Computed values

A neutral W vacancy in TiVWSi6 (space group P2) (36-atom cell, from the pure elements) was studied in r2SCAN+SOC (remark: doubtful: it includes the strain energy of another functional's geometry), where its ΔE_f equals 3.11 eV. Within DFT (PBEsol), a (001) film of Cr2Rh5 (about 10 Å thick ({11-23} on the underlying hexagonal axes), with Ni for the outermost Rh) is found to have an average DOS within approximately ±0.2 eV of the Fermi level of 1.286 states/eV per atom, a spin polarisation of the electronic states near the Fermi level of 5.69 % and a largest local spin magnetic moment μ_spin of 2.505 μB. Cr substituting for Cd in wurtzite CdSe (space group P63mc) (1 in 18) was studied in DFT (PBEsol) (remark: doubtful: the moment doesn't fit the electron count, so bands are partly filled on this k-mesh), where its total spin moment m_s of the cell equals 3.75 μB and its largest local spin magnetic moment μ_spin equals 3.314 μB. PbSe2 (space group I4/mcm, tetragonal) was studied in vdW-DF3-opt2, where its calculated HOMO-LUMO gap equals 0.000 eV. Ag7In (space group Fm-3m, cubic) was studied in r2SCAN+rVV10, where its average DOS within approximately ±0.4 eV of the Fermi level equals 0.230 states/eV per atom. Neutral antisite Al on the Mo sublattice (Al_Mo) in Al5MoNbTi (space group P4/mmm, tetragonal) (supercell of 32 atoms) was studied in rev-vdW-DF2, where its average DOS within approximately ±0.4 eV of the Fermi level equals 0.529 states/eV per atom. A neutral H interstitial (H_i) in Ca6MoO8 (space group Fm-3m, cubic) (supercell of 30 atoms) was studied in HSE06 hybrid DFT, where its average DOS within approximately ±0.4 eV of the Fermi level equals 0.027 states/eV per atom, its spin polarisation of the electronic states near the Fermi level equals 99.97 %, its total spin moment m_s of the cell equals 5 μB and its largest local spin magnetic moment μ_spin equals 1.756 μB. A sheet of SiC (space group R3m) (1 layer) was studied in TASK, where its directional harmonic mean hole mass ⟨1/m_h*⟩⁻¹ equals 0.479 mₑ. Se4TaTi (space group C2/m, monoclinic) was studied in DFT-LDA (remark: doubtful: it includes the strain energy of another functional's geometry), where its formation enthalpy equals -0.76 eV per atom. Within DFT (PBEsol), a Te-on-In substitution (Te_In) in rock salt InP (space group Fm-3m, cubic) (substituted fraction x = 1/27) (remark: doubtful) is found to have an average DOS within approximately ±0.4 eV of the Fermi level of 0.394 states/eV per atom. Cl substituting for S (site 1 of 3) in BaCaGeS4 (space group P21/m) (1 in 16) was studied in HSE06 hybrid DFT, where its unit-cell edge length a equals 6.738 angstrom, its unit-cell parameter b equals 6.776 angstrom, its cell parameter along the c axis equals 8.448 angstrom, its average distance from the dopant site to its nearest neighbor equals 2.926 angstrom and its relative change in volume per atom equals 1.187 %. A N-on-Se substitution (N_Se) (3-fold site) in LaRh6Se8 (space group R-3, rhombohedral) (substituted fraction x = 1/16) was studied in HSE06 hybrid DFT, where its average DOS within approximately ±0.4 eV of the Fermi level equals 0.331 states/eV per atom.